Simulation summary

At the HSE06 level, Cd3Hg3Se2Te4 (Cm) (-1.2% uniaxial strain along [010]) shows a theoretical Eg (direct) of 0.593 eV.